Computed values

PBEsol run on Mg2CuInS4 (I-42m), Ag substituting for Cu, 1 in 4 finished: computed widest gap in the density of states around EF = 1.157 eV, computed E_gap (HOMO-LUMO) = 1.157 eV
HSE06 run on A15 Nb3Ir, Sb_{Ir}, substituted fraction x = 1/8 finished: average DOS within approximately ±0.4 eV of the Fermi level = 0.550 states/eV per atom
HISS run on CaY2Au2CuIn3 (Amm2), (110) surface, 7.1 Å film (remark: doubtful: it includes the strain energy of another functional's geometry) finished: surface energy per unit area = 1.2 J m-2
SOGGA run on Nb4AlC3 MAX phase, Mo_{Nb} (3-fold site), 4.17% Mo substitution finished: average DOS within approximately ±0.4 eV of the Fermi level = 0.326 states/eV per atom
LDA run on W2Ag2CuAl3 (No. 99), vanadium substituting for W (next to 4 Ag, 4 Al and 4 Cu), substituted fraction x = 1/8 finished: average DOS within approximately ±0.4 eV of the Fermi level = 0.623 states/eV per atom, spin polarization ratio near the Fermi energy = 0.73 %, net spin magnetization integrated over the cell = 2.085 μB, max. atomic spin moment ms = 2.023 μB
r2SCAN run on FeIr2Ni(100) surface (No. 119), d_slab = 7.3 Å finished: computed VBM–CBM gap = 0.0 eV
r2SCAN+SOC run on Y2TeSe (No. 99), Br_{Te}, substituted fraction x = 1/8 (remark: doubtful: it includes the strain energy of another functional's geometry) finished: substitution energy E_sub = 0.5 eV
r2SCAN+rVV10 run on K3ScH4F2 (P-1) finished: formation energy = -1.5 eV per atom
r2SCAN run on Zr7In (No. 225), neutral v_{Zr} (next to 2 In and 10 Zr), 32-atom host supercell, In-rich regime finished: formation energy E_f = 2.1 eV
MACE-MPA-0 (machine-learned potential) run on Cs2SeTeS (No. 9) finished: formation energy = -0.8 eV per atom
r2SCAN+rVV10 run on ZrTiSe4 (P2/m), Zn substituting for Ti, 1 in 4 finished: a-axis length = 6.024 Å, unit-cell edge length b = 3.704 Å, cell length c = 6.349 Å, mean dopant–neighbour distance over the 6 closest atoms = 2.665 Å, volumetric strain based on volume per atom = -0.931 %
r2SCAN run on GaAl2As3(11-20) surface (No. 156), d_slab = 4.0 Å finished: mean nearest-neighbour (NN) spacing = 2.385 Å, distance between the top and bottom atomic planes of the slab = 2.457 Å, shortest interatomic distance d_min = 2.382 Å
SevenNet-l3i5 (machine-learned potential) run on Ta4MnSi (No. 124) finished: elastic tensor component C44 = 53.05 GPa, Poisson's ratio νH in the Hill approximation = 0.397, longitudinal wave velocity of the polycrystalline aggregate = 4.285 km/s, polycrystalline transverse sound velocity = 1.774 km/s, Debye temperature from elastic constants = 236.1 K
r2SCAN run on Mg4As3 (No. 220), neutral v_{Mg}, 56-atom simulation cell finished: average DOS within approximately ±0.4 eV of the Fermi level = 0.517 states/eV per atom
optB88-vdW run on BaAgZn2(11-20) surface (No. 166), d_slab = 4.5 Å (remark: doubtful: it includes the strain energy of another functional's geometry) finished: surface energy per unit area = 0.7 J m-2
HSE06 run on RuCo2NiAl4 (No. 123), neutral N_{i}, 32-atom simulation cell (remark: doubtful: the average over energy may be far from the value at the Fermi level itself, and can even change the other way) finished: average DOS within approximately ±0.4 eV of the Fermi level = 0.257 states/eV per atom